Compound; System; Functional; Remark; Energy of the heaped or upright form less the flat-lying form [eV]
supported Co_5 cluster on bare TiN(100); unreacted with the surface; r2SCAN+rVV10; this method missed its lab check; -0.73